Relaxed structures from a DFT study of interstitial O near the interface of orthorhombic Hf0.5Zr0.5O2(100) on amorphous Al2O3

They can include metastable forms and reference structures, such as a clean host or a free molecule. Learned potentials proposed many of the starting structures, and made any amorphous part.

A periodic cell (Al108Hf50O363Zr50, charge -1, net moment 1 μB), relaxed in HSE06:
571
Lattice="11.3553 11.343 0 -11.2586 11.343 0 0 0 24.4208" pbc="T T T"
O 7.164 15.293 0.038
O -7.692 8.168 0.119
O 3.624 8.176 0.12
O -3.754 8.657 0.101
O 7.543 8.672 0.108
O -6.823 10.778 0.1
O 4.478 10.783 0.096
O -5.052 12.947 0.095
O 6.251 12.936 0.09
O -4.145 15.31 0.057
O 1.383 3.393 0.168
O -2.677 6.094 0.169
O 1.427 14.725 0.172
O -6.553 15.842 0.233
O 4.755 15.831 0.227
O -2.627 17.446 0.175
O -1.228 10.063 0.397
O 10.082 10.068 0.398
O -0.171 6.453 0.517
O -9.49 10.988 0.516
O 1.798 10.982 0.528
O -2.276 13.53 0.499
O 9.049 13.526 0.516
O -0.119 17.794 0.519
Zr -4.897 11.12 0.948
Zr 6.415 11.106 0.936
Zr -2.438 4.239 1.148
Zr 4.149 6.387 1.062
Zr -9.347 12.983 1.13
Zr 1.961 12.972 1.135
Zr 4.196 17.722 1.054
Zr -0.2 8.304 1.232
Zr -2.388 15.591 1.153
Zr -0.154 19.648 1.23
Hf 1.079 5.063 1.423
Hf 1.127 16.402 1.42
Hf -3.748 7.203 1.503
Hf -8.058 9.73 1.462
Hf 3.248 9.733 1.461
Hf -5.718 14.391 1.466
Hf 5.59 14.382 1.463
Hf -3.7 18.555 1.508
Hf -1.388 11.957 1.553
Hf 9.923 11.955 1.556
O -7.48 13.176 1.799
O 3.826 13.172 1.803
O -3.153 10.96 1.959
O 8.154 10.96 1.963
O -0.658 4.058 2.084
O 1.54 8.61 2.075
O -0.61 15.396 2.082
O 1.584 19.958 2.078
O -5.379 6.18 2.233
O 5.931 6.186 2.239
O -1.855 7.921 2.419
O -1.807 19.269 2.424
O 0.421 1.144 2.49
O 2.8 5.648 2.527
O -6.219 10.221 2.464
O 5.089 10.218 2.462
O 0.463 12.488 2.491
O 2.845 16.99 2.521
O -3.951 14.762 2.564
O 7.354 14.757 2.556
O -7.451 8.006 2.733
O 3.857 8.008 2.738
O -5.205 12.569 2.706
O 6.102 12.565 2.704
O 1.627 3.406 2.788
O -2.94 5.667 2.795
O 1.672 14.749 2.791
O -2.89 17.016 2.801
O -0.758 10.298 2.881
O -0.705 21.638 2.883
O 0.385 6.424 3.091
O -4.207 8.551 3.089
O 7.102 8.551 3.102
O -8.656 10.952 3.115
O 2.65 10.956 3.114
O 0.43 17.765 3.095
O -1.861 13.124 3.209
O 9.45 13.12 3.215
O -6.375 15.301 3.215
O 4.929 15.298 3.209
Zr -2.517 9.656 3.705
Zr 8.795 9.658 3.711
Zr -6.912 11.982 3.725
Zr 4.397 11.981 3.724
Zr -0.157 2.893 3.779
Zr 2.115 7.435 3.79
Zr -0.112 14.238 3.782
Zr 2.161 18.777 3.788
Zr -4.717 5.131 3.861
Zr -4.666 16.478 3.867
Hf 3.076 4.09 4.116
Hf -1.419 6.369 4.072
Hf -5.976 8.655 4.082
Hf 5.332 8.655 4.09
Hf -10.5 10.899 4.105
Hf 0.805 10.9 4.104
Hf -3.696 13.193 4.079
Hf 7.611 13.186 4.074
Hf 3.123 15.432 4.114
Hf -1.371 17.717 4.081
O -3.566 11.126 4.627
O 7.738 11.121 4.634
O -8.062 13.373 4.629
O 3.245 13.372 4.63
O -1.281 4.343 4.668
O -5.848 6.624 4.698
O 5.458 6.623 4.706
O 0.963 8.868 4.654
O -1.234 15.691 4.671
O 1.011 20.21 4.66
O 0.159 1.287 5.125
O 2.421 5.833 5.123
O -2.081 8.105 5.081
O -6.609 10.397 5.11
O 4.7 10.396 5.115
O 0.206 12.631 5.123
O 2.468 17.176 5.117
O -2.034 19.451 5.094
O -4.313 14.884 5.183
O 6.994 14.879 5.174
O 1.326 3.552 5.409
O -3.2 5.83 5.371
O -7.741 8.13 5.379
O 3.568 8.128 5.386
O -5.44 12.644 5.376
O 5.866 12.641 5.373
O 1.373 14.896 5.414
O -3.152 17.179 5.385
O -0.912 10.373 5.454
O -0.866 21.716 5.453
O -0.166 6.581 5.803
O -4.662 8.872 5.779
O 6.638 8.867 5.801
O -9.202 11.102 5.828
O 2.105 11.101 5.827
O -2.403 13.384 5.822
O 8.902 13.378 5.823
O -6.9 15.652 5.837
O 4.408 15.653 5.829
O -0.12 17.928 5.813
Zr -2.551 4.086 6.408
Zr 4.235 6.37 6.411
Zr -0.293 8.635 6.41
Zr -4.79 10.904 6.388
Zr 6.516 10.904 6.396
Zr -9.303 13.135 6.409
Zr 2.002 13.134 6.408
Zr -2.506 15.434 6.418
Zr 4.281 17.713 6.404
Zr -0.246 19.98 6.414
Hf 0.97 5.15 6.724
Hf -3.534 7.427 6.7
Hf -8.045 9.703 6.741
Hf 3.263 9.705 6.746
Hf -1.279 11.963 6.731
Hf 10.032 11.963 6.731
Hf -5.761 14.223 6.748
Hf 5.544 14.222 6.74
Hf 1.014 16.494 6.729
Hf -3.486 18.772 6.723
O -5.22 6.274 7.241
O -0.72 3.998 7.304
O 6.086 6.277 7.256
O 1.537 8.607 7.305
O -2.992 10.842 7.314
O 8.317 10.835 7.323
O -7.475 13.077 7.305
O 3.83 13.078 7.305
O -0.676 15.347 7.309
O 1.583 19.952 7.312
O 0.461 1.121 7.729
O 2.738 5.677 7.703
O 0.505 12.464 7.724
O 7.313 14.762 7.743
O 2.781 17.025 7.694
O -1.777 7.956 7.752
O -6.255 10.216 7.777
O 5.053 10.215 7.793
O -3.993 14.769 7.756
O -1.727 19.308 7.776
O -2.85 5.678 7.976
O -7.402 7.964 7.994
O 3.901 7.967 8.007
O -0.67 10.211 8.049
O -5.115 12.507 8.042
O 6.189 12.505 8.035
O -2.8 17.028 7.994
O -0.61 21.555 8.047
O 1.616 3.399 8.054
O 1.659 14.745 8.059
O 0.394 6.311 8.441
O -4.133 8.535 8.415
O 7.176 8.525 8.458
O -8.613 10.821 8.499
O 2.693 10.827 8.494
O -1.849 13.135 8.479
O 9.46 13.125 8.476
O -6.349 15.337 8.485
O 4.955 15.34 8.475
O 0.436 17.65 8.46
Zr -0.189 2.865 9.049
Zr -4.667 5.164 8.997
Zr 2.132 7.389 9.012
Zr -4.622 16.511 9.015
Zr 2.183 18.733 9.014
Zr -2.474 9.713 9.094
Zr 8.852 9.72 9.101
Zr -6.863 11.927 9.052
Zr 4.439 11.933 9.051
Zr -0.147 14.22 9.053
Hf -1.408 6.394 9.345
Hf -10.473 10.804 9.311
Hf 0.829 10.82 9.299
Hf 3.112 4.001 9.37
Hf -5.907 8.586 9.39
Hf 5.395 8.579 9.414
Hf -3.644 13.2 9.424
Hf 7.659 13.198 9.413
Hf 3.16 15.348 9.37
Hf -1.364 17.741 9.373
O -5.908 6.546 9.808
O 5.382 6.539 9.825
O 0.957 8.819 9.927
O 3.246 13.315 9.946
O -1.214 4.377 9.988
O -3.571 11.188 9.974
O 7.722 11.181 9.982
O -8.047 13.312 9.953
O -1.181 15.721 10.008
O 1.003 20.156 9.951
O 2.462 5.733 10.232
O 2.533 17.088 10.218
O 0.213 1.187 10.297
O 0.255 12.547 10.281
O -4.217 14.946 10.339
O 7.097 14.948 10.316
O -1.975 8.119 10.402
O -1.942 19.466 10.446
O -3.223 5.899 10.532
O -6.538 10.335 10.469
O 4.744 10.339 10.5
O -3.19 17.245 10.547
O -7.761 8.073 10.649
O -0.991 10.441 10.645
O 10.306 10.432 10.633
O 1.316 3.48 10.712
O 3.537 8.062 10.668
O -5.509 12.698 10.722
O 5.794 12.7 10.711
O 1.354 14.84 10.727
O -4.455 8.906 10.945
O 6.794 8.911 11.009
O 8.95 13.39 11.14
O -0.171 6.622 11.171
O -9.156 10.932 11.223
O 2.112 10.936 11.194
O -2.362 13.373 11.168
O -6.892 15.574 11.223
O 4.429 15.576 11.211
O -0.129 17.963 11.21
Zr -9.385 12.902 11.537
Zr 1.903 12.912 11.533
Zr -2.686 4.171 11.642
Zr 4.107 6.274 11.638
Zr 4.188 17.622 11.605
Zr -0.238 8.761 11.65
Zr -4.803 10.848 11.697
Zr 6.497 10.875 11.708
Zr -2.645 15.513 11.661
Zr -0.189 20.107 11.687
Hf 0.801 5.055 11.88
Hf 0.833 16.388 11.929
Hf -3.412 7.423 11.954
Hf -3.37 18.773 11.979
Hf -7.899 9.509 12.144
Hf 3.381 9.543 12.116
Hf -1.274 11.949 12.187
Hf 10.038 11.976 12.168
Hf -5.944 14.066 12.238
Hf 5.356 14.077 12.244
O -5.359 6.845 12.31
O 5.899 6.85 12.33
O -0.867 4.14 12.636
O 2.351 5.944 12.717
O -2.883 10.683 12.727
O 8.412 10.72 12.712
O -0.831 15.462 12.671
O 2.453 17.204 12.706
O 1.504 8.54 12.792
O -7.87 13.345 12.792
O 3.431 13.328 12.763
O 0.372 1.674 12.919
O 0.402 12.975 12.921
O 7.149 14.727 12.944
O 1.567 19.876 12.854
O -6.049 9.7 13.036
O -4.163 14.701 12.962
O -0.107 21.778 13.047
O -2.978 5.714 13.086
O -1.624 8.097 13.129
O -0.193 10.355 13.117
O -2.949 17.065 13.085
O 5.185 9.803 13.159
O -5.23 12.223 13.223
O 6.085 12.281 13.21
O -1.555 19.521 13.214
O -7.454 7.646 13.343
O 3.81 7.704 13.443
O 7.361 8.241 13.827
O -1.899 1.995 13.898
Al -0.36 3.006 13.928
O 1.344 3.914 13.861
Al -5.684 7.836 13.851
Al 5.612 7.796 13.894
O -3.909 8.234 13.855
O 2.856 10.437 13.906
O -1.85 13.318 13.935
O 1.396 15.19 13.873
Al 2.102 7.163 14.047
O -8.419 10.384 13.977
Al -0.307 14.318 13.953
Al 2.225 18.423 14.009
Al -2.655 9.513 14.098
Al 8.526 9.569 14.113
O 4.515 15.068 14.136
O -6.836 15.197 14.104
Al 2.882 2.991 14.176
Al 1.189 9.918 14.201
Al 2.931 14.259 14.195
Al 1.195 21.37 14.184
Al -3.354 14.09 14.385
Al 7.949 14.094 14.364
O 0.456 17.705 14.449
O 0.317 6.38 14.472
Al -3.62 5.781 14.729
Al -1.116 7.375 14.739
O -5.378 6.077 14.775
O 5.97 6.106 14.796
Al -3.5 17.176 14.761
Al -0.898 18.895 14.825
Al -4.94 11.657 14.859
Al 6.324 11.761 14.864
Al 4.187 9.944 15.024
Al 4.506 5.205 15.201
Al -7.284 9.831 15.244
O 7.545 10.585 15.243
Al 4.584 16.436 15.217
O 1.56 8.426 15.292
O -3.58 10.55 15.277
O 0.441 20.09 15.262
O -3.219 4.174 15.399
Al 0.973 4.962 15.4
O 2.764 5.813 15.35
O -1.285 9.075 15.403
O -3.149 15.532 15.406
Al 1.05 16.285 15.405
O 2.855 16.945 15.362
O 2.377 19.487 15.438
O -6.077 8.51 15.492
O 5.265 8.539 15.49
O -4.305 13.154 15.492
O 6.998 13.214 15.507
O -0.504 3.887 15.568
O 0.77 10.985 15.644
O -10.47 11.149 15.643
O 2.364 13.48 15.567
O -8.914 13.662 15.613
O -0.434 15.212 15.595
O -1.666 20.718 15.576
O -2.367 6.609 15.732
O -2.219 18.028 15.729
O -6.32 11.27 15.828
O 4.944 11.382 15.805
O 3.213 9.914 16.54
Al 1.706 12.254 16.513
Al -9.573 12.412 16.537
Al -0.169 21.334 16.528
Al -1.943 4.013 16.634
Al -0.298 9.975 16.594
Al -1.876 15.36 16.648
O -8.127 9.983 16.791
Al 8.369 10.253 16.816
O 4.468 4.919 16.951
Al -5.179 8.147 16.996
Al 6.143 8.183 16.997
Al 2.187 8.622 16.956
Al -3.11 10.313 16.964
O 4.564 16.185 16.977
O -2.201 2.345 17.226
O 1.166 5.227 17.224
Al -3.932 13.342 17.184
Al 7.409 13.297 17.201
O -2.181 13.688 17.247
O 1.237 16.585 17.236
Al 2.329 19.926 17.166
O -3.438 8.629 17.319
O -4.638 6.463 17.423
O 7.843 8.648 17.393
O -1.503 10.92 17.441
O -4.582 17.817 17.406
Al 2.925 5.647 17.478
O 9.921 10.945 17.492
Al 4.319 10.992 17.497
Al 3.017 16.937 17.489
Al -6.964 11.088 17.559
Al -2.742 6.881 17.669
O 7.457 11.601 17.733
Al -2.68 18.261 17.67
O 0.517 1.501 17.798
O 3.06 7.367 17.782
O 0.696 9.163 17.818
O -3.948 11.657 17.774
O 0.521 12.727 17.762
O -5.916 9.429 17.94
O 5.302 9.409 17.923
O 2.825 11.969 17.859
O -8.409 12.16 17.864
O -4.802 14.582 17.893
Al -5.291 16.225 17.901
Al 6.056 16.184 17.92
O 3.252 18.643 17.873
O 0.787 20.51 17.852
O -2.336 5.076 17.986
O 6.561 14.542 17.954
O -2.271 16.44 17.983
Al -1.151 1.243 18.15
Al -1.149 12.569 18.172
O -0.976 7.135 18.269
O -0.913 18.488 18.293
Al 0.216 5.835 18.603
Al 0.287 17.193 18.609
O -6.173 11.669 19.037
O 5.141 11.658 18.956
Al 1.695 12.406 19.188
Al -9.588 12.453 19.202
O 3.1 5.332 19.305
Al 0.039 8.324 19.316
O 3.156 16.629 19.328
Al 0.105 19.679 19.324
Al 6.976 11.403 19.429
O 1.202 6.982 19.509
Al -4.356 11.45 19.493
O 1.289 18.34 19.496
Al -6.297 9.199 19.615
Al 4.982 9.194 19.605
O -3.316 6.801 19.73
O -5.387 16.293 19.669
O 5.931 16.282 19.679
O -3.276 18.154 19.735
O -1.151 2.056 19.768
O 1.666 2.84 19.819
O -0.471 4.697 19.76
Al 3.045 7.228 19.762
O -8.076 9.185 19.836
O 3.209 9.178 19.848
O -1.093 13.433 19.757
O 1.709 14.149 19.776
O -0.405 16.059 19.769
Al 3.139 18.529 19.796
O -6.294 7.472 19.919
O 4.979 7.461 19.872
Al -2.215 16.489 19.949
Al -2.273 5.118 19.959
O -10.751 11.194 20.008
O 0.535 11.184 20.012
O -1.474 8.898 20.145
O -2.52 11.495 20.086
O 8.762 11.456 20.154
O -1.405 20.237 20.166
O -3.178 3.671 20.334
Al 3.043 3.884 20.273
O 6.378 10.003 20.346
O 6.833 12.944 20.349
O 4.498 14.157 20.327
O -3.132 15.045 20.319
Al 3.09 15.179 20.271
Al 0.041 3.16 20.412
Al -4.978 6.449 20.363
Al 6.311 6.465 20.351
O -4.91 10.022 20.378
Al 4.535 12.401 20.422
O -4.462 12.986 20.38
O -6.811 14.192 20.356
Al 0.108 14.518 20.407
Al 6.327 14.701 20.442
O -8.466 11.872 20.514
O 2.845 11.857 20.496
Al -6.796 12.439 20.478
Al -4.982 14.738 20.474
Al -2.675 13.311 20.649
Al -9.239 10.231 20.748
Al -1.065 10.588 20.676
Al 10.253 10.595 20.67
Al 8.618 13.264 20.657
Al 2.06 10.228 20.756
O 0.823 8.931 20.982
O 0.893 20.273 20.987
Al -2.349 19.041 21.148
Al -2.393 7.688 21.151
O -1.976 5.981 21.565
O -1.927 17.337 21.567
O 3.039 7.165 21.823
O 3.104 18.487 21.82
O 2.505 4.294 21.964
O -3.558 8.708 22.039
O 7.747 8.721 22.039
O -6.252 11.65 21.997
O 5.062 11.636 21.968
O 2.542 15.616 21.954
O 0.179 2.745 22.128
O -4.862 6.25 22.097
Al -4.992 10.294 22.128
Al 6.336 10.29 22.096
O 0.234 14.086 22.122
O -4.834 17.61 22.089
O -5.029 14.886 22.289
O 6.257 14.868 22.268
Al 0.273 8.105 22.418
O -8.51 10.081 22.421
O 2.788 10.087 22.425
O 10.313 10.548 22.428
O -1.018 10.552 22.428
O -2.537 13.41 22.418
O 8.759 13.396 22.428
Al 0.314 19.462 22.419
O 0.47 6.347 22.457
O 0.519 17.702 22.453
O -6.002 8.886 22.581
O 5.304 8.893 22.57
Al 2.129 5.9 22.665
Al 2.172 17.231 22.655
Al -7.705 8.538 22.809
Al 3.603 8.547 22.81
Al 1.76 2.97 22.913
O -1.439 7.973 22.901
Al 1.81 14.302 22.921
O -1.395 19.322 22.917
Al -4.701 7.775 23.121
Al 6.601 7.787 23.122
Al -7.629 11.476 23.115
Al 3.696 11.48 23.094
Al -1.246 5.99 23.296
Al -1.197 17.342 23.297
Al -1.144 2.459 23.437
Al -2.46 9.569 23.415
Al 8.852 9.578 23.414
O -3.887 10.854 23.416
O 7.422 10.858 23.405
O -8.549 12.936 23.386
O 2.761 12.927 23.389
Al -1.089 13.809 23.433
Al 7.296 13.843 23.365
Al -3.982 13.854 23.392
Al -5.2 16.338 23.417
Al 6.105 16.323 23.407
O -1.271 4.217 23.787
O 0.809 8.929 23.843
Al 0.237 10.667 23.833
O -1.222 15.566 23.785
O 0.861 20.273 23.849
Al 0.293 22.013 23.832
O -0.17 1.086 24.241
O -0.13 12.429 24.237
O -5.386 6.683 24.34
O 5.927 6.69 24.344
O 2.427 5.833 24.392
O 2.474 17.16 24.381
